Calculated properties

With r2SCAN+rVV10, we obtain for a surface O atom (bonded to Ta, and to Al of the adsorbate; 1.2 Å below the adsorbate-free surface's top heavy atom) beside the adsorbed product of the step O-H* + O-AlEt2* → (O)2AlEt* + C2H6 (earlier: AlEt3 monomer binds at O-H and loses Et as C2H6) on amorphous Ta2O5 with 4.7 OH per nm² (coverage 0.79 per nm²) (remark: one small patch, and a learned potential made the glass; the surface is metastable, as it has a lower form; the product may have lower forms) an O-Ta bond distance of 1.87 angstrom and an oxygen–aluminum bond distance to the adsorbate of 1.75 angstrom.